Simulation summary

YAlF6 (Fm-3m, cubic), cell parameters taken from YGaF6 / r2SCAN / static dielectric constant ε0: 5.5
NaBaSF (P4/nmm) / PBEsol / static dielectric constant ε0: 11.8
NaLiSnF6 (P312, trigonal), cell parameters taken from NaLiTiF6 / PBEsol / static dielectric constant ε0: 6.5
Li2SnF6 (P-31m, trigonal) / r2SCAN / static dielectric constant ε0: 6.6
Rb2GaScO4 (P2/m, monoclinic), cell parameters taken from K2GaScO4 / r2SCAN+D3(BJ) / static dielectric constant ε0: 12.7
Cs2RbKF4 (P2/m, monoclinic) / r2SCAN+D3(BJ) / static dielectric constant ε0: 7.1
Li2ZnBrCl3 (Cm, monoclinic) / PBEsol / static dielectric constant ε0: 5.0
Sc2In2AlN5 (R3m, rhombohedral), under 8 GPa / PBEsol / static dielectric constant ε0: 32.3